Calculated properties

Q: What does r2SCAN+rVV10 give for a (11-20)-oriented surface of RhF3 (R-3c)?
A: The surface energy γ is 1.54 J/m2.

Task: estimate the r2SCAN+rVV10 result for WSiO5 (P321).
Answer: density ρ 4.86 g/cc, energy relative to competing phases 60 meV per atom and E_coh per atom 6.50 eV/atom